When a free-standing 3.12 nm thick (001) film of WSi2 (I4/mmm) (24 atomic layers, both faces Si-terminated and cut 1.29 Å above the next W layer) is calculated with RPBE on rescaled r²SCAN geometries (remark: this method missed its lab check on elements' work functions), the work function is 4.43 eV.
When a substrate-free layer, 1.91 nm thick, parallel to the (110) plane of Sc-Al compound ScAl (Pm-3m) (8-atomic-layer-thick film) is calculated with RPBE on rescaled r²SCAN geometries (remark: this method missed its lab check on elements' work functions), the work function is 3.47 eV.
We ran rev-vdW-DF2//r²SCAN+rVV10 on Cu(100) + 3.9 F/nm² (adsorbed on the bare surface) (1.01 nm² surface cell) (remark: r2SCAN+rVV10 missed its lab check on level shifts) and found that its work function is 5.85 eV and its work-function difference, modified minus unmodified surface is 1.09 eV.
When a free-standing 0.81 nm diameter [111] nanowire of OsAl (Pm-3m) (20 atoms per repeat, as Al10Os10) is calculated with DFT (r2SCAN) (remark: this method missed its lab check on elements' work functions; partly reconstructed from the ideal cut; magnetic here, unlike the bulk, perhaps spuriously), the work function is 4.80 eV.
When an isolated [100] wire in vacuum, 1.48 nm in diameter, of HfSi2 (hafnium silicide) (Cmcm) (39-atom Hf13Si26 repeat unit) is calculated with RPBE on rescaled r²SCAN geometries (remark: this method missed its lab check on elements' work functions; partly reconstructed from the ideal cut), the work function is 3.94 eV.
When an adlayer of CO on Al/Cu-terminated θ-CuAl2(101) (surface cell area 1.41 nm²) is calculated with rev-vdW-DF2 (remark: at best metastable in rev-vdW-DF2; a forced packing, past saturation), the work function for an areal density of 15.6 adsorbates per nm² is 4.88 eV and the mean net charge per adsorbate from Bader analysis, coverage 15.6 per nm² is -0.99 e.
We ran r²SCAN+rVV10 on Rh(100) + 0.9 Cl/nm² (adsorbed on the bare surface) (1.15 nm² surface cell) (remark: its electronic state is in doubt; this method missed its lab check on level shifts) and found that its work function is 5.16 eV and its work-function difference, modified minus unmodified surface is -0.04 eV.
When Au(100) + 0.7 S/nm² (adsorbed on the bare surface) (1.34 nm² surface cell) is calculated with rev-vdW-DF2//r²SCAN+rVV10 (remark: r2SCAN+rVV10 missed its lab check on level shifts), the work function is 5.36 eV and the work-function difference, modified minus unmodified surface is 0.05 eV.